Task: estimate the r2SCAN on HSE06 geometries result for Sc on Hf's site next to Ta on Hf's site in HfO2 (space group Pca21) (charge +1, spin 1/2, about C1 symmetry, nucleus: Sc with 7 O at 2.10 to 2.30 Å, part of the defect, 2.15 Å from the atom with the most spin) (remark: transition-metal guests' couplings missed their lab check; the electron may be partly the host's own).
Answer: a_iso(⁴⁵Sc) -17.0 MHz and axial ⁴⁵Sc HFC parameter b (A_∥ = A_iso + 2b) -0.35 MHz

Task: estimate the optB88-vdW//rev-vdW-DF2 result for Al(CH3CH(CH2)CH3)2Br adsorbed on Al-terminated D023-ZrAl3(110) (remark: the same calculation in rev-vdW-DF2 missed its lab check on binding energies; some starts fell apart, so it may be short-lived).
Answer: harmonic Gibbs free energy of adsorption at 10 Pa and 200 °C -0.27 eV, harmonic Gibbs free energy of adsorption at 10 Pa and 300 °C 0.03 eV and harmonic Gibbs free energy of adsorption at 10 Pa and 400 °C 0.33 eV

Q: What does DD-r2SCAN + one-dimensional multiphonon theory with HSE06 coupling give for Cu on Si's site in Si2N2O (space group Cmc21) (net spin 3 μB at charge 0 and 2 μB at charge -1) (remark: a real capture probably passes through an excited state; from an extrapolated curve; near or past the s-wave limit, so it only shows fast capture; depends on where the coupling is taken; such values missed their lab check badly, and real capture can be far faster)?
A: The σ_p (direct multiphonon, 300 K, q = -1) is 7.5e-15 cm².

Task: estimate the ωB97M-V/SMD//B3LYP-D4 result for the reaction HF + Ge(OH)₃(NHGeF₃) → GeF₄ + Ge(OH)₃(NH₂) in aqueous solution (1 M undissociated species in pure water, implicit solvent only) (remark: checked against only a few measurements; the continuum hydrates HF too weakly).
Answer: ΔG_rxn at 25 °C -1.8 kJ mol⁻¹ and change in electronic energy on reaction 5.2 kJ mol⁻¹

Task: estimate the r2SCAN+rVV10//rev-vdW-DF2 result for IrF₃(ads) → IrF₂(ads) + F(ads) on the Ir(100) surface (remark: the same calculation in rev-vdW-DF2 missed its lab check; further bonds break past the saddle).
Answer: E_a from the adsorbed reactant 0.48 eV

Task: estimate the DD-RSH-CAM result for magnesium-site hafnium (Hf_Mg) in ordered Mg₀.₅Zn₀.₅Se (space group P4̄m2, tetragonal) (ordered alloy) (remark: spin-orbit coupling matters here, and is left out; less sure for a partly filled d or f shell; a charge may not be stable).
Answer: (+/0) defect level above the top of the valence band 3.48 eV, (+/0) defect level below the bottom of the conduction band 0.27 eV, (0/−) defect level above the top of the valence band 3.60 eV and (0/−) defect level below the bottom of the conduction band 0.16 eV

Task: estimate the r2SCAN molecular dynamics result for one impact of a neutral 25 eV Ar atom on initially bare TiN(100), after 5.6 exchanges per nm² of N for O (normal impact, line of incidence missing the top O by 1.02 Å and the Ti 0.2 Å below the top by 1.35 Å, substrate at 0 K, z measured downward from the highest host atom, z < 0 above) (remark: one trajectory, not a mean).
Answer: distance from the projectile to the nearest atom at 1.2 fs 3.99 Å, distance from the projectile to the nearest atom at 7.1 fs 3.36 Å, distance from the projectile to the nearest atom at 13 fs 2.75 Å, distance from the projectile to the nearest atom at 18.9 fs 2.19 Å, distance from the projectile to the nearest atom at 26.3 fs 1.78 Å and distance from the projectile to the nearest atom at 31.9 fs 1.75 Å

Q: What does r2SCAN give for an H atom (neighbours Zn at 1.75 Å (which has 5 O), Zn at 1.77 Å (4 O); nearest O at 2.44 and 2.54 Å) at an O vacancy with one H 2.0 Å away (charge 0; as H on metal; the missing O was bonded to 2 In and 2 Zn; the metals nearest to the vacant site are Zn at 1.9 Å, In at 2.0 Å, In at 2.2 Å, Zn at 3.0 Å and Zn at 3.3 Å) in a-InZnO (In:Zn = 1:2) (remark: a learned potential made the glass; it may ionize in a larger cell; this form is never the stable one in HSE06)?
A: The N_s↑ − N_s↓ in the atom's PAW sphere is 0.035 electrons.

Task: estimate the HSE06 on r2SCAN geometries result for an O atom (bonded to 4 In and 1 Zn at 2.14 to 2.57 Å) in amorphous mixed oxide of indium, gallium and zinc in the atomic proportions 5:1:3 (non-defective cell, melt-quench realization 6) (remark: such values missed their lab check; a learned potential made the glass).
Answer: ¹⁷O QCC (C_Q) -2.47 MHz

Task: estimate the r2SCAN-D4//ωB97X-D3(BJ) result for the protonolysis reaction Pt(CH₃)₂(CO)₂(g) + N₂H₄(g) → Pt(NH₂NH)(CH₃)(CO)₂(g) + CH₄(g) (remark: the same calculation in ωB97M-V missed its lab check on activation energies).
Answer: 298 K activation enthalpy for the singlet channel measured from the separated-reactant asymptote 147.7 kJ mol⁻¹

Task: estimate the r2SCAN ΔSCF on HSE06 geometries result for an O atom (bonded to 3 In at 2.04 to 2.30 Å; 3.7 Å from the defect's centre; 4.1 Å into the amorphous In2O3 from the interface) at an O vacancy with 2 N in place of 2 O beside it (charge +3; spin moment 1 μB; 1.0 Å into the amorphous In2O3 from the interface) in a stack of amorphous HfO2 on amorphous In2O3 (remark: atoms' shifts narrowly missed their lab check; one small model of the interface; the mean of any spin-split line; includes a wider rearrangement of the stack; an unsure alignment; atoms move off their sites; the defect has rebonded away from its first site).
Answer: oxygen 1s binding energy minus its average over the interior of the amorphous In₂O₃ lacking the defect 0.22 eV

Task: estimate the PBEsol result for the band of the symmetric Mo-F stretch of F bonded to three Mo (one mode per cell) at the reacting site before the step F* + SiF3* → SiF4 (earlier: SiF4 dissociates at its bond to F) on bare (110)-oriented Mo (cell area 1.1 nm²).
Answer: average length of the bonds undergoing the stretching vibration 2.175 Å

Task: estimate the PBEsol ΔSCF on r2SCAN+rVV10 geometries result for an O atom (in C3H9O5Si; bonded to O and C) of the adsorbed product of the step O-SiMe(OMe)2* + O3 → O-Si(OMe)2(OOOMe)* (earlier: SiMe(OMe)3 binds at O-H and loses OMe as MeOH) on hydroxylated α-cristobalite SiO₂(101) (single silanols, 4.9 OH/nm²) (at a coverage of 0.61/nm²) (remark: its lab check passed, but had no case like this; the product may have lower forms; less sure, as electrons probably drifted into a level that the hole pulls down).
Answer: O 1s binding energy (referenced to the vacuum level of the adsorbate-free surface, calibrated to one measured line) 540.06 eV and O 1s relative binding energy (substrate line set to zero) 2.12 eV

Q: What does rev-vdW-DF2 give for the band of the O-H stretch of OH bonded to Hf and La (one mode per cell) at the reacting site after the step O-HfCl3* + H2O → O-HfCl2(OH)* + HCl (earlier: HfCl4 binds at O-H and loses Cl as HCl) on hexagonal La₂O₃(0001) hydroxylated to 10.0 OH groups per nm² (cell area 1.2 nm²) (remark: not checked against measurements; one of several forms of this termination; the product may have lower forms)?
A: The infrared intensity per cell for polarization perpendicular to the surface is 6.7 km/mol.

Q: What does LAK on r2SCAN geometries give for an O atom (bonded to 3 In and 1 Zn; 1.84 Å from the defect) at interstitial H (charge -1; as a hydroxyl; nearest metals Zn at 2.5 Å, Zn at 2.7 Å, In at 2.8 Å, In at 2.8 Å and In at 3.0 Å) in a-InZnO (In:Zn = 1:1) (remark: such values missed their lab check; a learned potential made the glass; it may ionize in a larger cell; metals trap two of the electrons, and in HSE06 such forms are almost never as stable as charge +1)?
A: The ¹⁷O QCC (C_Q) is -1.77 MHz.

Q: What does r2SCAN+rVV10 give for hexagonal 2H-MoS₂ (P63/mmc) with Mo sites 4.17% occupied by Re (7.7×10²⁰ dopants/cm³) (layered crystal in bulk form, ordered neutral dopants, lattice vectors from the r2SCAN+rVV10-relaxed undoped crystal) (remark: not checked against measurements; rough, as the carriers share unlike valleys)?
A: The mean Δa/a_0 (free cell) is -0.062 %, the relative change in lattice parameter c on relaxing the cell is -0.206 %, the lattice strain ε_⊥c for an unconstrained cell is 0.010 %, the (Δa/a)/N_dopant is -0.81 Å3 and the theoretical lattice-strain contribution to the doping-induced band gap change is -0.011 eV.

Q: What does HSE06 give for interstitial C near the SiO₂/4H-SiC interfaces on both polar faces (model 3) (1.5 Å into the 4H-SiC from interface 1, the Si face, (0001), of 4H-SiC against SiO2, bonded to 2 C + 1 Si at charge +2, bonded to 1 C + 3 Si at charge -2, Fermi level at the VBM of 4H-SiC, against graphite) (remark: one site in one model; its depth differs with its charge; not checked against measurements)?
A: The formation energy for a defect charge of -1 is 7.04 eV and the formation energy for a defect charge of -2 is 10.10 eV.

Q: What does HSE06 give for an In vacancy near the interface of pseudomorphic In₀.₅Ga₀.₅As on InP(001) (depth 2.2 Å in In₀.₅Ga₀.₅As from interface 1, 4 As nearest neighbours) (remark: one site in one model; one charge is only metastable; the defect moves or rebonds away from this site; not converged with the cell's size; a broken-symmetry spin state; this method missed its lab check; includes rebonding)?
A: The vertical charge transition level above the In₀.₅Ga₀.₅As VBM (charge 0 → -1) is 1.06 eV, the reorganization energy in the final charge state, q = 0 → -1 is 0.47 eV and the ΔQ (0/-1) is 20.2 amu^½ Å.

Q: What does r2SCAN+rVV10 give for a loss peak (mostly the umbrella of CH3 bonded to C) in the infrared difference spectrum (after less before, reacting groups only, field normal to the surface, 20 cm-1 line width) of the step O-SiH2(NHtBu)* + H2O → O-SiH2(OH)* + tBuNH2 (earlier: SiH2(NHtBu)2 binds at O-H and loses NHtBu as tBuNH2) on amorphous InGaZnO4 with 6.9 OH per nm² (1.2 nm² cell) (remark: such values missed their lab check in r2SCAN+rVV10; one small patch, and a learned potential made the glass; the product may have lower forms)?
A: The harmonic vibrational wavenumber ν̃ is 1382 1/cm.

Q: What does ωB97M-V/SMD//B3LYP-D4 give for the second transition state in the aqueous cleavage of the Si-O bond of Si(OH)3-OTi(OH)3 (a cluster model of a silicate of Ti) by H3PO4 (3 further explicit waters, etchant at 1 mol/L, associative path; at this point: Si-O breaks)?
A: The Si–O(leaving group) Wiberg bond index is 0.34, the IAO-derived charge of the silicon center is 1.88 e and the leaving-oxygen IAO charge is -0.62 e.

Task: estimate the optB88-vdW//rev-vdW-DF2 result for SiHCl2 adsorbed on Si-terminated CoSi2(111) precovered with 0.7 iPr-dad per nm² (1.49 nm² cell, iPr-dad: 1,4-diisopropyl-1,4-diazabutadiene) (remark: the same calculation in rev-vdW-DF2 missed its lab check on clean surfaces; the clean surface's cell may differ in width).
Answer: change in adsorbate binding energy from the clean surface (positive = weakened, negative = strengthened) -0.26 eV

Q: What does r2SCAN give for Tm-substituted m-phase ZrO₂ (P21/c) with a Tm cation fraction of 6.25% and a compensating O-vacancy fraction of 1.56% (σ = 0, single SQS configuration, Zr₃₀Tm₂O₆₃)?
A: The mean static k value at fixed strain is 19.8, the lowest principal static κ at fixed strain is 16.5, the intermediate principal clamped static permittivity ε^S is 20.7 and the highest principal component of the static clamped-strain permittivity is 22.1.

Task: estimate the HISS + transition-state theory with a kT/h prefactor result for Si dangling bond with two Si and one O back bonds near the Si(001)/Al₂O₃ interface (0.6 Å into the Si from interface 1, the upper (001) face of Si against Al2O3, total charge 0, reaction: among the atoms of Si-H + HCl, a step that breaks Si-H and O-H and forms Si-Cl, Al-O and H-H) (remark: one path at one site in one model; a more direct path may be much lower; the products have a lower arrangement; not checked against measurements).
Answer: log10(k_reverse [s⁻¹]) at 125 °C, incl. ZPE 4.0 and log10(k_reverse [s⁻¹]) at 400 °C, incl. ZPE 7.9

Q: What does LAK on r2SCAN geometries give for an O atom (bonded to 2 In and 2 Zn; 3.21 Å from the defect) at interstitial H (charge -1; as H on metal; nearest metals Zn at 1.7 Å, Zn at 1.9 Å, In at 2.3 Å, Zn at 2.5 Å and Zn at 3.1 Å) in amorphous In-Ga-Zn oxide (In:Ga:Zn = 5:1:6) (remark: such values missed their lab check; a learned potential made the glass; usually not the lowest form at this charge; includes a lasting rearrangement of the glass)?
A: The ¹⁷O QCC (C_Q) is 1.32 MHz.

Task: estimate the HSE06-D3(BJ)//r2SCAN+rVV10 result for the etch step NF3(g) → 2 F (each on 1 Zr) + F (on 2 Zr) + N (on 1 O), which forms NO, with the surface's Zr-O and Zr-O parted, where the NO is held as a cation (NF3 breaking its N-F bond) on clean (1̄11)-oriented slab of monoclinic ZrO₂ (1.33 nm² surface cell) (remark: not checked against measurements).
Answer: intrinsic activation energy (relative to the adsorbed reactant) 0.63 eV, transition state energy with respect to the separated reactants 0.25 eV, energy barrier for the back reaction 5.36 eV and highest overall barrier between any state and a later state on the energy profile 0.63 eV

Task: estimate the LAK on r2SCAN geometries result for a Zn atom (bonded to 4 O; 2.29 Å from the defect) at an O vacancy with one H 3.3 Å away (charge -1; as H on metal; the missing O was bonded to 3 In and 1 Zn; the metals nearest to the vacant site are In at 1.7 Å, In at 2.1 Å, In at 2.5 Å, In at 2.7 Å and Zn at 3.7 Å) in amorphous mixed oxide of indium, gallium and zinc in the atomic proportions 3:1:2 (remark: such values missed their lab check; a learned potential made the glass; it may ionize in a larger cell; metals trap two of the electrons, and in HSE06 such forms are almost never as stable as charge +1).
Answer: electric quadrupole interaction constant C_Q(⁶⁷Zn) -22.5 MHz

Task: estimate the HSE06 result for a gallium-vacancy complex (Ga_Ge–V_Ge) in diamond-cubic Ge (at the measured lattice, charge 0, spin 1/2, about Cs symmetry, nucleus: Ge with 4 Ge at 2.45 to 2.48 Å, 5.91 Å from the atom with the most spin, mean of 2 alike) (remark: sensitive to the k-mesh; rough, as it's sensitive to the k-mesh; the isotropic part lacks core polarization).
Answer: ⁷³Ge isotropic HF parameter a -17.2 MHz and anisotropic ⁷³Ge hyperfine coupling constant b (A∥ = a + 2b) -1.49 MHz

Task: estimate the PBEsol result for the band of the In-Cl stretch of Cl bonded to In (one mode per cell) at the reacting site after the step HfCl4 → HfCl3* + Cl* on bare (110) facet of InP (cell area 1.5 nm²) (remark: the product may have lower forms).
Answer: average length of the bonds undergoing the stretching vibration 2.378 Å

Q: What does HSE06 give for the phosphorus–vacancy complex (P_Si–V_N) in beta-N₄Si₃ (space group P6₃/m, hexagonal) (N sublattice position coordinated by 3 Si atoms, mean separation 1.74 Å, total spin magnetization 1 μB (charge state -1), 0 μB (charge state -2)) (remark: one charge is never the lowest (negative U))?
A: The (−/2−) defect level above the top of the valence band is 4.24 eV and the (−/2−) defect level below the bottom of the conduction band is 1.52 eV.

Q: What does r2SCAN give for ZrB2 (space group P6/mmm) (AlB2-type structure, in tension along [2-1-10], other stresses relaxed) (remark: past the first instability in r2SCAN)?
A: The stiffness of the softest long-wavelength acoustic mode at a tensile strain of 12.5% is -183.8 GPa and the stiffness of the softest long-wavelength acoustic mode at a tensile strain of 20% is -2013.9 GPa.

Task: estimate the r2SCAN molecular dynamics result for a recoiling Al atom in Al₂O₃ (corundum, PKA CN = 6 (O), N = 190 atoms, T = 0 K, impulse ~3° off [0001] and 46° off a PKA→ligand vector, impact parameter b = 0.1 Å for the Al atom 2.6 Å ahead) (remark: not checked against measurements).
Answer: total formation energy of the relaxed defects left by a recoil of 39.1 eV 2.30 eV

Q: What does r2SCAN ΔSCF give for an In atom (with a share of the trapped electrons; neighbours O at 2.11, 2.17, 2.40 and 2.42 Å; nearest metal Zn at 2.57 Å; 2.39 Å from the defect) at an O vacancy holding one H (charge -1; as H on metal; the missing O was bonded to 2 In and 2 Zn; nearest metals Zn at 1.7 Å, Zn at 1.9 Å, In at 2.4 Å, Zn at 2.5 Å and Ga at 3.2 Å) in amorphous mixed oxide of indium, gallium and zinc in the atomic proportions 3:1:1 (remark: not checked against measurements; a learned potential made the glass; it may ionize in a larger cell; metals trap two of the electrons, and in HSE06 such forms are almost never as stable as charge +1; includes a lasting rearrangement of the glass; without the cell's charged background, about 0.2 eV higher per unit of positive charge)?
A: The In 3d core-level binding energy shift relative to the In average in the defect-free film is -0.53 eV.